Crystal & Space group & System & Method & Result \\
\hline
trigonal NbMo$_{2}$ & P-3m1 & - & DFT (PBEsol) & density of states N(E) averaged over approximately E$_{F}$ ± 0.4 eV 0.593 states/eV per atom \\
Nb2MoN3 & P-6m2 & B substituting for N (next to 3 Mo and 3 Nb), 1 in 12 & LAK & density of states N(E) averaged over approximately E$_{F}$ ± 0.4 eV 0.162 states/eV per atom \\
rhombohedral ordered Sn$_{0.125}$Ge$_{0.875}$ & R3m & neutral Ge monovacancy (site 1 of 7), 32-atom cell & DFT (PBE) & density of states N(E) averaged over approximately E$_{F}$ ± 0.4 eV 0.181 states/eV per atom \\
SnSiS$_{2}$Te$_{2}$ & - & 2D form & vdW-DF-C09 & density of states N(E) averaged over approximately E$_{F}$ ± 0.4 eV 0.337 states/eV per atom \\
orthorhombic OsB$_{2}$ & - & Mo-on-Os substitution, 1 in 8 & DFT (PBEsol) & density of states N(E) averaged over approximately E$_{F}$ ± 0.4 eV 0.197 states/eV per atom \\
trigonal ordered Bi$_{2}$Te$_{0.25}$Se$_{0.75}$ & P3m1 & Sb-on-Bi substitution (site 6 of 8), 1 in 32 & r²SCAN+D3(BJ)-ATM & density of states N(E) averaged over approximately E$_{F}$ ± 0.4 eV 0.410 states/eV per atom \\
trigonal NbWSSe$_{3}$ & P3m1 & As-on-Se substitution (site 1 of 3), 1 in 12 & PBE+D3(BJ) & density of states N(E) averaged over approximately E$_{F}$ ± 0.4 eV 0.441 states/eV per atom \\
monoclinic Ta$_{3}$Nb$_{3}$C$_{4}$N$_{2}$ & C2 & - & DFT (PBE) & density of states N(E) averaged over approximately E$_{F}$ ± 0.4 eV 0.426 states/eV per atom; ΔH$_{mix}$ relative to TaNbN$_{2}$ (C2) and TaNbC$_{2}$ (C2) -31.68 meV/atom \\
L10-ordered MnGa & - & neutral Ga antisite on the Mn site, 32-atom cell & vdW-DF-C09 & density of states N(E) averaged over approximately E$_{F}$ ± 0.4 eV 0.539 states/eV per atom; DOS spin polarization near E$_{F}$ -29.13 %; total magnetization of the cell 34.95 Bohr magnetons; maximum atom-resolved spin moment 2.603 Bohr magnetons \\
trigonal In$_{2}$AlNSb$_{2}$ & P3m1 & - & DFT (LDA) & density of states N(E) averaged over approximately E$_{F}$ ± 0.4 eV 0.235 states/eV per atom \\
hexagonal TaWS$_{4}$ & P-6m2 & - & rev-vdW-DF2 & density of states N(E) averaged over approximately E$_{F}$ ± 0.4 eV 0.350 states/eV per atom \\
WGeSi & I4mm & - & DFT (PBEsol) & density of states N(E) averaged over approximately E$_{F}$ ± 0.4 eV 0.198 states/eV per atom; isotropic shear modulus μ (Hill approximation) 167.4 GPa; Young's modulus (Voigt–Reuss–Hill average) 397.7 GPa; c$_{11}$ 385.7 GPa; c$_{12}$ 137.2 GPa; c$_{13}$ 103.1 GPa \\
Ni2Al5 & I4/mmm & Zn substituting for Al (4-fold site), 20% Zn & DFT (PBEsol) & density of states N(E) averaged over approximately E$_{F}$ ± 0.4 eV 0.377 states/eV per atom \\
Cr$_{2}$AlB$_{2}$ MAB phase & - & Cd-on-Al substitution, 1 in 5 & DFT (LDA) & density of states N(E) averaged over approximately E$_{F}$ ± 0.4 eV 0.602 states/eV per atom \\
tetragonal RuIrSi$_{2}$ & P4/mmm & Ni-on-Ir substitution, 1 in 8 & DFT (PBEsol) & density of states N(E) averaged over approximately E$_{F}$ ± 0.4 eV 0.573 states/eV per atom \\
hexagonal Nb$_{3}$VC$_{2}$N$_{2}$ & P-6m2 & Bi-on-Nb substitution (next to 3 C and 2 N), 8.33% Bi & DFT (LDA) & density of states N(E) averaged over approximately E$_{F}$ ± 0.4 eV 0.506 states/eV per atom \\